Formula	Space group	Theory	Lattice parameter a [Å]	b-axis length [Å]	Unit-cell edge length c [Å]	Theoretical density [g/cm^3]	Average distance from each atom to its closest neighbor [Å]
C10H10Cl2CdN6O2	P-1	rVV10	3.753	6.401	14.21	2.145	1.287